crystal	space group	functional	formation energy from the elements [eV per atom]
lithium silver zinc germanide (Li₄Ag₂ZnGe)	No. 160	PBEsol	-0.3